First-principles data

With DFT (r2SCAN), we obtain for OsReB4 (#187) a volume of 9.0 Å³ per atom.
Calculations on cubic K2SiH6 (Fm-3m) with DFT (r2SCAN) yield a magnetic moment of 0.00 μB per atom.